Calculated properties

Q: What does WC give for the (100) surface of CaFeNiAs2 (space group I-4m2) (4.0 Å film) (remark: not the ground state)?
A: The density of electronic states g(E) within roughly 0.2 eV on either side of the Fermi level is 0.609 states/eV per atom, the electron spin polarization in an energy window around EF is -22.86 % and the highest spin moment of any atom is 2.581 Bohr magnetons.

Q: What does optB88-vdW give for a selenium atom occupying a nitrogen lattice site (site 6 of 6) in HfZr4NbN6 (space group P3m1, #156) (site fraction 1/18) (remark: doubtful: it includes the strain energy of another functional's geometry)?
A: The substitutional energy is 3.7 eV.